Computed values

| Compound | Symmetry | Theory | Distance between the nearest beryllium and fluorine atoms [Å] | Distance between the nearest silver and fluorine atoms [Å] |
|---|---|---|---|---|
| Ag3BeF5 | I4/mcm, #140 | r2SCAN | 1.55 | 2.38 |